Simulation summary

We ran r2SCAN meta-GGA on In2K3O6Rh (space group C2/m) and found that its K 3p orbital occupancy per atom is 5.9, its K 3p-band center vs. VBM (occupied states) is -13.68 eV, its In 5s orbital occupancy per atom is 0.6, its In 5s-band center vs. VBM (occupied states) is -5.47 eV, its In 5p orbital occupancy per atom is 0.7 and its In 5p-band center vs. VBM (occupied states) is -4.02 eV. We ran r2SCAN meta-GGA on MgNi2Sc2 (space group P4/mbm) and found that its interband part of Im ε(ω) at a photon energy of 3 eV is 11 and its interband part of Im ε(ω) at a photon energy of 5 eV is 5.6. We ran HSE06 hybrid DFT on MgMnO6Pt (space group P-31c) and found that its computed bandgap E_g for a single spin orientation is 2.96 eV. When LaY6Te8 (space group Fm-3m) is calculated with r2SCAN+rVV10, the lightness (L*) is 49, the CIELAB red-green coordinate a* is -9, the CIE 1976 b* coordinate is -10 and the CIELAB chroma C* is 14. We ran r2SCAN meta-GGA on Mg2NNa2O9P3 (space group P2_13) and found that its modulus of rigidity is 38.5 GPa, its E-modulus is 98.5 GPa, its Poisson's ratio is 0.28, its D_calc is 2.91 g/cc, its bulk modulus is 74.2 GPa and its universal anisotropy is 1.2. We ran r2SCAN+U on BiCaFe2O6 (space group R3) and found that its d(log moment)/d(log volume) is 0.20 and its bulk modulus is 136 GPa. We ran HSE06 hybrid DFT on Cl5Cu4S2 (space group P-1) and found that its computed bandgap is 0.0 eV. We ran r2SCAN meta-GGA on the Mössbauer signal from 119Sn nuclei in Mg14SnZn (space group Amm2) and found that its δ_IS (Sn, rel. to CaSnO3 or SnO2) is 2.30 mm/s, its Sn Mössbauer ΔE_Q is -0.49 mm/s, its Sn-site V_zz is 5.85 ×10²¹ V/m² and its electric field gradient asymmetry η at the tin nucleus is 0.33. We ran r2SCAN meta-GGA on InScY2 (space group P4/mmm) and found that its average Y Bader charge is 0.94 e, its average Sc Bader charge is 0.46 e and its average In Bader charge is -2.33 e. When MgFeRuP2 (space group I-4m2) is calculated with r2SCAN meta-GGA (remark: With all its spins parallel, the crystal lies 21 meV per spin above this order in r2SCAN, which is far less than in the model. So its spins don't follow the model, and none of these values can be relied on), the average spin moment per Fe atom including induced moments is 0.92 Bohr magnetons. We ran r2SCAN meta-GGA on CaPd6Sn6 (space group Immm) and found that its Ca-site V_zz is -1.48 ×10²¹ V/m², its electric field gradient asymmetry η at the calcium nucleus is 0.16, its magnitude of C_Q(Ca) is 1.46 MHz and its highest Ca NQR frequency is 0.311 MHz. We ran r2SCAN meta-GGA on Ta3Mo8 (space group C2/m) and found that its computed bandgap is 0.0 eV. When Au5Ba6P (space group Immm) is calculated with r2SCAN meta-GGA, the reflectivity (450 nm) is 26 %, the reflectivity (550 nm) is 38 %, the reflectivity (633 nm) is 47 % and the reflectivity (650 nm) is 48 %. We ran r2SCAN meta-GGA on cementite-type PPd3 and found that its hyperbolic bandwidth is 0.00 eV and its average interband ε₂ between 800 and 2500 nm is 37. When Sr2ZnP2 (space group Ibam) is calculated with r2SCAN+rVV10, the energy separation between the two highest valence bands is 0.00 eV. We ran r2SCAN meta-GGA on B2CdO6Pb (space group R-3) and found that its avg. Bader vol. (Pb) is 13.5 Å³, its avg. Bader vol. (Cd) is 14.1 Å³, its avg. Bader vol. (B) is 1.6 Å³ and its avg. Bader vol. (O) is 13.7 Å³.